## gas-phase reaction Zr(iPr)(OMe)3 → ZrH(OMe)3 + propene
transition-state theory on r2SCAN-D4//PBE0-D3(BJ) results
remark: not checked against measurements
log10 of the high-pressure rate constant in s⁻¹ (200 °C): -1.4
log10 of the high-pressure rate constant in s⁻¹ (300 °C): 1.1
log10 of the high-pressure rate constant in s⁻¹ (400 °C): 2.8

## BCl3 adsorbed on amorphous SiO2 with 4.1 F per nm², coverage 0.69 per nm², intact
r2SCAN+rVV10 results
remark: one small patch, and a learned potential made the glass; the surface is metastable, as it has a lower form; at best metastable, as a reacted form is lower in r2SCAN+rVV10
deformation energy of the surface: 0.01 eV
deformation energy of the adsorbate: 0.00 eV
interaction energy of the deformed adsorbate and surface: -0.50 eV
nonlocal dispersion term of the adsorption energy: -0.36 eV
zero-point energy change on adsorption: 0.02 eV
highest harmonic wavenumber of the adsorbate: 948 cm-1

## single Sb atom adsorbed on a free-standing 1H-MoS2 monolayer containing one substitutional Re at one Mo site, adsorbed state, relaxed
r2SCAN+rVV10 results
Bader charge of Sb: 0.25 e
Hirshfeld moment of Sb: 0.00 μB
net spin moment: 0 μB
shortest Sb-S distance: 2.30 Å

## the aqueous conversion of [Co(HO2)(OH)(H2O)4] (octahedral, quartet, ligand bound by 1 O, protonated at O) to [Co(HO2)(OH)(H2O)3] (trigonal bipyramidal, quartet, ligand bound by 1 O, protonated at O), balanced by liquid water; ligand, in any protonation state: peroxide
ωB97M-V/SMD//B3LYP-D4 with 12 explicit outer waters and a learned potential's vibrations results
remark: not checked against measurements; unsure by about 10 kJ/mol
standard Gibbs energy change at 25 °C: 7.0 kJ/mol